Calculated properties

Nb_3 cluster on the clean GaN(10-10) surface, lowest-energy 2D structure, lying flat by r2SCAN+rVV10 (remark: the flat form isn't level) → minimum Nb–Nb distance within the cluster 2.35 Å, shortest distance to a surface N atom 2.01 Å, net atomic charge summed over the cluster, Bader method 2.06 e, Hirshfeld net spin population N↑ − N↓ of the cluster 1.2 Bohr magnetons, adhesion energy of the cluster to the support, without cluster relaxation energy (positive = attractive) 10.47 eV